Simulation summary

Task: estimate the PBEsol result for ruthenium cobalt silicide (RuCo2Si6) (P-3m1, #164) (-3% uniaxial strain along [0001]).
Answer: lattice parameter a 3.812 Å, length of lattice vector c 9.365 Å, density ρ 5.459 g/cc, average nearest-neighbour interatomic distance 2.277 Å, minimum first-shell distance around Ru 2.409 Å and d_max from Ru to its first coordination shell 2.466 Å

Q: What does PBE give for Mg4SSeTe2 (Pm, #6) (at 1.5 GPa)?
A: The lattice parameter a is 6.014 Å, the unit-cell parameter b is 4.317 Å, the length of lattice vector c is 8.715 Å, the density ρ is 3.401 g/cc, the average nearest-neighbour interatomic distance is 2.563 Å and the mean Mg-site bond distance (CN = 4) is 2.647 Å.

Q: What does PBEsol give for PtAuCu2Zn4 intermetallic (Pmmm, #47) (remark: doubtful)?
A: The lattice parameter a is 3.547 Å.

Task: estimate the PBE result for CoCu3 intermetallic (R-3m, #166).
Answer: lattice parameter a 2.526 Å, length of lattice vector c 25.22 Å, density ρ 8.921 g/cc and average nearest-neighbour interatomic distance 2.526 Å

Task: estimate the PBEsol result for Sn3Ge3Si2 (P3m1) (-0.5% biaxial strain in the (11-20) plane).
Answer: lattice parameter a 4.177 Å, length of lattice vector c 13.73 Å, density ρ 5.023 g/cc, average nearest-neighbour interatomic distance 2.523 Å, minimum first-shell distance around Si 2.367 Å and d_max from Si to its first coordination shell 2.576 Å

Q: What does r2SCAN give for Si4C3Ge (Amm2, #38) (+2% uniaxial strain along [001])?
A: The lattice parameter a is 3.192 Å, the unit-cell parameter b is 6.628 Å, the length of lattice vector c is 9.628 Å, the density ρ is 3.603 g/cc, the average nearest-neighbour interatomic distance is 1.962 Å and the minimum first-shell distance around Ge is 2.224 Å.

Experimentally, GeSb4Te7 (P-3m1) has a = 4.21, c = 23.65 Å (hexagonal) and a density of 6.503 g/cm³ (trigonal, calculated from lattice parameters).
Task: estimate the rVV10 result for hexagonal GeSb4Te7.
Answer: lattice parameter a 4.378 Å, length of lattice vector c 23.94 Å, density ρ 6.071 g/cc, average nearest-neighbour interatomic distance 3.073 Å, minimum first-shell distance around Ge 3.056 Å and d_max from Ge to its first coordination shell 3.056 Å

Task: estimate the PBE result for strontium zirconium gallium antimonide (SrZrGaSb) (Amm2, #38) (+1% uniaxial strain along [100]).
Answer: lattice parameter a 4.081 Å, unit-cell parameter b 4.220 Å, length of lattice vector c 12.76 Å, density ρ 5.599 g/cc, average nearest-neighbour interatomic distance 2.916 Å and minimum first-shell distance around Zr 2.937 Å

When unstrained Li3N (hexagonal, P6/mmm) is measured, a = 3.652, c = 3.866 Å and the density is 1.27 g/cm³ (298 K).
Q: What does PBE give for Li3N (P6/mmm) (-1% biaxial strain in the (0001) plane)?
A: The lattice parameter a is 3.598 Å, the length of lattice vector c is 3.869 Å, the density ρ is 1.333 g/cc, the average nearest-neighbour interatomic distance is 2.006 Å, the minimum first-shell distance around Li is 1.934 Å and the d_max from Li to its first coordination shell is 2.077 Å.

In experiments on unstrained NiS (NiAs type, P63/mmc), the density is 5.5 g/cm³. In experiments on unstrained NiS (hexagonal, P63/mmc), a = 9.616 Å.
Task: estimate the PBEsol result for α-NiS (P6_3/mmc, #194) (+1.2% biaxial strain in the (11-20) plane).
Answer: lattice parameter a 3.423 Å, length of lattice vector c 5.139 Å, density ρ 5.863 g/cc, average nearest-neighbour interatomic distance 2.335 Å, minimum first-shell distance around S 2.335 Å and d_max from S to its first coordination shell 2.368 Å

Task: estimate the PBE result for VMnNiGa intermetallic (P-43m, #215).
Answer: lattice parameter a 5.781 Å

Task: estimate the PBEsol result for In4SbBi3 (Amm2) (+0.8% uniaxial strain along [010]).
Answer: lattice parameter a 4.814 Å, unit-cell parameter b 9.898 Å, length of lattice vector c 9.701 Å, density ρ 8.680 g/cc, average nearest-neighbour interatomic distance 3.071 Å and minimum first-shell distance around Sb 3.014 Å

Q: What does PBEsol give for ordered PbS0.2Te0.8 (I4/mmm, #139)?
A: The lattice parameter a is 4.495 Å, the length of lattice vector c is 31.66 Å, the density ρ is 8.194 g/cc, the average nearest-neighbour interatomic distance is 3.101 Å, the minimum first-shell distance around Pb is 2.931 Å and the d_max from Pb to its first coordination shell is 3.302 Å.

Task: estimate the PBE+D3(BJ) result for MoSSe (P-6m2) (-1.5% biaxial strain in the (0001) plane).
Answer: lattice parameter a 3.161 Å, length of lattice vector c 12.46 Å, density ρ 6.378 g/cc, average nearest-neighbour interatomic distance 2.454 Å, minimum first-shell distance around S 2.402 Å and d_max from S to its first coordination shell 2.402 Å

Task: estimate the PBEsol result for MgB2TiO6 (R-3).
Answer: lattice parameter a 4.656 Å, length of lattice vector c 14.52 Å, density ρ 3.469 g/cc and average nearest-neighbour interatomic distance 1.515 Å

Q: What does rev-vdW-DF2 give for Pb4SnSe4Te (R3m, #160) (-0.75% biaxial strain in the (0001) plane)?
A: The lattice parameter a is 4.358 Å, the length of lattice vector c is 54.19 Å, the density ρ is 7.775 g/cc, the average nearest-neighbour interatomic distance is 3.073 Å, the minimum first-shell distance around Pb is 3.074 Å and the d_max from Pb to its first coordination shell is 3.224 Å.